DFT results

compound  space group  theory  remark  formation energy per atom [eV per atom]  experiment
LaAuAs  I41md  r2SCAN  -  -1.1  -
Ca2Zn2SiGe  P-6m2  PET-OMAD-S (machine-learned potential)  -  -0.5  -
NaAgO2  C2/c  PBEsol  -  -0.7  -
TiPdAl  P63/mmc  vdW-DF3-opt1  -  -0.7  -
FeCoB  Ima2  HSE06  doubtful  -0.2  -
K2PdPt2Te4  Fmmm  PET-OMAD-S (machine-learned potential)  -  -0.5  -
CuZr2Sb3  P-4m2  rSCAN  doubtful: it includes the strain energy of another functional's geometry  -0.5  -
Al4P2AsSb  P3m1  r2SCAN  -  -0.5  -
Ca2Pd4SiGeAs2  Amm2  r²SCAN-L  -  -0.7  -
Mg3ZrTi2Pd6  Immm  r²SCAN+SOC  doubtful: it includes the strain energy of another functional's geometry  -0.6  -
ZrWGeSi3  P4mm  BEEF-vdW  -  -0.2  -
PbSeS  Ima2  PBEsol  -  -0.3  -
Ta3AsP2  Fdd2  r2SCAN  -  -0.9  -
Al3BN2P2  P-4m2  PET-OMat-S+D3(BJ) (machine-learned potential)  -  -0.8  -
Zr2In  I4/mmm  PBEsol  -  -0.3  -
LaScGeO5  C2/c  r2SCAN  -  -3.1  -
Pt3CdAg  P2/m  PET-MAD-S 1.6 (machine-learned potential)  -  -0.1  -
Sn2O3  C2/m  rVV10  -  -1.6  -
In2B2AsP3  P3m1  PBEsol  -  0.1  -
HfMoTiN3  P-3m1  r²SCAN+D3(BJ)  -  -1.4  -
InSnBi  F-43m  r2SCAN  -  0.2  -
Ba2Mg4Se5S  C2  r2SCAN  -  -1.8  -
Cu2AgAl3  P4/mmm  r2SCAN  -  -0.1  -
HfCu4Al3  P4/mmm  LDA  -  -0.3  -
Co5Ir  C2/m  vdW-DF-cx  doubtful: it includes the strain energy of another functional's geometry  0.0  -
La2CoCuC  P4/mmm  r2SCAN  -  -0.2  -
Cd3Mg2SeTe4  I-4m2  PBEsol  -  -0.6  -
Cu2CdPbS2Se2  Fmm2  LAK  doubtful: it includes the strain energy of another functional's geometry  -0.5  -
SrSnNb2O8  C2/m  SevenNet-0 (machine-learned potential)  -  -2.5  -
RuNiGaSi  Pmmm  r²SCAN+rVV10  -  -0.4  -
GaAl4N5  I-4  r²SCAN+D3(BJ)  doubtful: it includes the strain energy of another functional's geometry  -1.5  -
SrSiO3  P212121  PBEsol  -  -3.0  SrSiO3 (C2/c): formation enthalpy -390.6 kcal/mol